At the GGA-PBEsol level, hexagonal AlNb$_3$C$_2$ in P6$_3$/mmc, hexagonal shows an enthalpy of formation of -0.65 eV/atom.
At the GGA-PBE level, trigonal ZnMgSe$_2$ in P3m1, trigonal (P3m1 order with 12% unlike pairs) shows an enthalpy of formation of -0.97 eV/atom.
According to GGA-PBE, trigonal NbHfTa$_4$C$_2$N$_4$ in P3m1, trigonal has an enthalpy of formation of -0.87 eV/atom.
According to PET-OMat-S (machine-learned potential), orthorhombic manganese sulfide in Cmc2$_1$, orthorhombic (remark: doubtful) has an enthalpy of formation of -0.53 eV/atom. Experiment gives MnS (α, Fm-3m) a formation enthalpy of -49.5 kcal/mol, or -1.07 eV/atom (298 K).